Compound & Symmetry & Method & Result \\
\hline
CrTi3Se6 & R-3 & r²SCAN & d ln μ/d ln V of the magnetic moment μ 0.72; B 51.8 GPa \\
Na4B2O5 & C2/c & HSE & calculated energy band gap 5.67 eV \\
Ir2ZrIn & I4/mmm & r²SCAN & mean Bader charge on iridium atoms -1.22 e; mean Bader charge on zirconium atoms 1.79 e; mean Bader charge on indium atoms 0.65 e \\
Ti6Pt5Zn & C2/m & r²SCAN & mean Bader atomic volume of titanium 10.1 Å^3; mean Bader atomic volume of platinum 21.7 Å^3; mean Bader atomic volume of zinc 15.2 Å^3 \\